Computed values

| Crystal | Symmetry | System | Theory | Remark | Result |
|---|---|---|---|---|---|
| amorphous Si3N4 film surface with NH2 and NH site densities of 4.3 and 4.3 nm⁻², respectively | - | reaction N-H* + Ru(EtCp)2 → N-Ru(EtCp)* + EtCpH (Ru(EtCp)2 = bis(ethylcyclopentadienyl)ruthenium) at a full inhibitor layer of HCOOH (bound by HCOOH + NH2* → CHO2* + NH3; 4.3 per nm²), less one molecule per cell,, 1.16 nm² supercell | optB88-vdW//r2SCAN+rVV10 | not checked against measurements; an unconfirmed saddle; its edge-sharing tetrahedra may be unusually reactive; one patch of a glass that a learned potential made; the slab has a lower form | energy of the transition state with respect to the separated reactants 1.63 eV; inhibitor-induced shift in transition-state energy (inhibited minus uninhibited surface, each at its best site) 0.33 eV |
| decomposition of CH3OH* to CH3O* + H* on the (110) surface of molybdenum precovered with ethylbenzene at 1.7 molecules per square nanometer | - | 1.75 nm² cell, PhEt: ethylbenzene | optB88-vdW//rev-vdW-DF2 | the same calculation in rev-vdW-DF2 missed its lab check on clean surfaces' barriers; the search may have missed a lower arrangement of the layer; the clean surface's cell may differ in width | transition-state destabilization relative to the clean surface, both energies referenced to the gas (positive = less stable) 0.10 eV |
| NH2 on θ-TaN(0001) with a full NH layer in place of the next N layer | - | coverage 1.12 × 10¹⁴ cm⁻², molecular state | RPBE | an idealized termination; at best metastable, as a reacted form is lower in r2SCAN+rVV10; a bond of the surface opens | shortest N–N adsorbate–surface bond 1.44 Å |
| clean NiSi(010) surface (indexed in Pnma with b as the shortest axis) | - | Zr atom (bonded to 4 Cl, and to 2 Si and 3 Ni of the surface) of intact adsorbed ZrCl4, θ = 0.89 nm⁻² | r2SCAN ΔSCF on r2SCAN+rVV10 geometries | its lab check passed, but had no case like this; the thin slab distorts; the surface is metastable, as it has a lower form; its calibration, in a metal, may not carry over; a bond of the surface opens; less sure for a transition metal in a compound | Zr 3d5/2 core-electron binding energy (CEBE) from EF on a scale anchored to one measured line 180.76 eV |
| the reaction Ti(NH3)CpCl3* → Ti(NH2)CpCl3* + H* on N/Ti-terminated TiN(100) | - | - | harmonic transition-state theory on optB88-vdW//rev-vdW-DF2 | the same calculation in rev-vdW-DF2 missed its lab check on barriers | decadic logarithm of the forward rate coefficient in s⁻¹ at 200 °C 7.4; decadic logarithm of the forward rate coefficient in s⁻¹ at 300 °C 8.2; decadic logarithm of the forward rate coefficient in s⁻¹ at 400 °C 8.8; log10 of the reverse rate constant in s⁻¹ at 300 °C, per site at unit coverages 3.2 |
| bare Ru(0001) slab | - | reaction Ru(EtCp)2 → C14H17Ru* + H* (by C-H scission; Ru(EtCp)2 = bis(ethylcyclopentadienyl)ruthenium) at a full inhibitor layer of acetic acid (bound by AcOH → C2H3O2* + ½ H2; 7.6 per nm²), 1.57 nm² periodic slab, gas held at 10 Pa | transition-state theory on r2SCAN+rVV10 | not checked against measurements; from a constrained structure, not a true saddle; the inhibitors move aside, over an unknown barrier; with estimated vibrations | Arrhenius activation energy Ea with the adsorbed state as initial state, T = 250 °C 3.25 eV; log10(A / s⁻¹) for the reaction from the adsorbed state at 250 °C 12.8; log10(k/s⁻¹) from the adsorbed state at 250 °C -18.5; log10 of the reaction probability per impingement at T = 250 °C -32.8 |
| amorphous In-Ga-Zn oxide (In:Ga:Zn = 4:1:1) | - | Zn atom (bonded to 5 O; 2.44 Å from the defect) at an O vacancy holding one H (charge +1; as H on metal; the missing O was bonded to 2 In, 1 Ga and 1 Zn; nearest metals In at 2.1 Å, Ga at 2.1 Å, In at 2.2 Å, Zn at 2.4 Å and Zn at 3.4 Å) | DFT-r2SCAN | such values missed their lab check; a learned potential made the glass | electric quadrupole interaction constant C_Q(⁶⁷Zn) -36.7 MHz; electric-field-gradient (EFG) asymmetry η 0.77 |
| monoclinic ZrO2 | P21/c | vacancy on O's site, fourfold O site, charge +2, no free-carrier scattering, 1e20 defects/cm³ | r2SCAN + T-matrix and Boltzmann transport | this method missed its lab check on dopants that give free carriers; the defect's scattering is probably a little low; the host's anharmonic force constants fit less well than usual; a lower structure may have been missed; this charge state may not be the stable one | mean defect scattering rate of 1.5 THz phonons 2.5 ns⁻¹; mean defect scattering rate of 2 THz phonons 7.9 ns⁻¹; mean defect scattering rate of 3 THz phonons 88 ns⁻¹; mean defect scattering rate of 4 THz phonons 130 ns⁻¹; mean defect scattering rate of 6 THz phonons 140 ns⁻¹; mean defect scattering rate of 8 THz phonons 140 ns⁻¹ |